We ran DFT (r2SCAN) on Cu2SrO3 (#65) (-2.4% biaxial strain in the (010) plane) and found that its calculated E_g is 0.00 eV.
When ZnBe2F6 (#21) is calculated with HSE06@PBE, the calculated E_g is 8.40 eV.